At the PBEsol+DMFT level, monoclinic Cd6MgMnS4Se4 in P2/m shows a calculated bandgap energy of 0.4 eV.
At the r²SCAN level, the (001) monoclinic FrCdI3 surface in C2/m (film thickness 18.2 Å) shows a calculated smallest valence-to-conduction band gap at the same k-point of 3.415 eV.